When TiIr5 in Cmmm is calculated with PBEsol (remark: without LO-TO splitting), the highest zone-center phonon frequency is 267 cm⁻¹.
When SrMg2SnSi in I4mm is calculated with PET-MAD-S 1.6 (machine-learned potential) (remark: without LO-TO splitting), the highest zone-center phonon frequency is 307 cm⁻¹.
We ran PET-MAD-S 1.6 (machine-learned potential) on Au6 Sc1 Zr2 in C2/m (remark: without LO-TO splitting) and found that its highest zone-center phonon frequency is 216 cm⁻¹.
We ran PBEsol on In1 La2 Pd6 in P-3m1 (remark: without LO-TO splitting) and found that its highest zone-center phonon frequency is 236 cm⁻¹.
We ran EAM (force field) on Ag2 Au3 Pt2 in C2/m (remark: without LO-TO splitting) and found that its highest zone-center phonon frequency is 163 cm⁻¹.
When Al1 Cu1 Se1 Te1 in Cc is calculated with PBEsol (remark: without LO-TO splitting), the highest zone-center phonon frequency is 347 cm⁻¹.
When CaAuAs in P-6m2 is calculated with PBEsol (remark: without LO-TO splitting), the highest zone-center phonon frequency is 194 cm⁻¹.
We ran PBEsol on O6 Ta2 V1 in C2/m (remark: without LO-TO splitting) and found that its highest zone-center phonon frequency is 791 cm⁻¹.